Simulation summary

Formula, Case, Method, Remark, Result
M-phase (P21/c) ZrO2 (010) film with 7 layers of metal ions and vacuum on both sides, no adsorbates, r2SCAN+rVV10, not checked against measurements, "spacing between cation layers 1 and 2 (counted from the surface, mean of both faces) 2.409 Å; spacing between cation layers 2 and 3 (counted from the surface, mean of both faces) 2.655 Å; spacing between cation layers 3 and 4 (counted from the surface, mean of both faces) 2.607 Å"
a free-standing (100) film of 6 cation layers cut from antipolar orthorhombic (Pbca) HfO2, "indexed on a 10.0 × 5.2 × 5.0 Å cell, with 1 HCl taken up on each face per 26 Å² cell", r2SCAN+rVV10, not checked against measurements, "spacing between cation layers 1 and 2 (counted from the surface, mean of both faces) 2.291 Å; spacing between cation layers 2 and 3 (counted from the surface, mean of both faces) 2.689 Å; spacing between cation layers 3 and 4 (counted from the surface, mean of both faces) 2.297 Å"
unsupported 8-cation-layer (011) slab cleaved from ferroelectric o-Hf0.5Zr0.5O2 (Pca21), "3 NH3 adsorbed for every 37 Å² of each face, alternately stacked Hf and Zr planes, polar direction parallel to c", r2SCAN+rVV10, not checked against measurements, spacing between cation layers 1 and 2 (counted from the polarization's positive face) 1.503 Å; spacing between cation layers 2 and 3 (counted from the polarization's positive face) 1.949 Å; spacing between cation layers 3 and 4 (counted from the polarization's positive face) 1.730 Å; spacing between cation layers 4 and 5 (counted from the polarization's positive face) 1.865 Å; spacing between cation layers 5 and 6 (counted from the polarization's positive face) 1.729 Å; spacing between cation layers 6 and 7 (counted from the polarization's positive face) 1.852 Å